Simulation summary

crystal  space group  case  functional  E_vac − EF [eV]
Y4SiGeS2  I-4m2  (100) surface, 14.1 Å film  PBEsol  3.77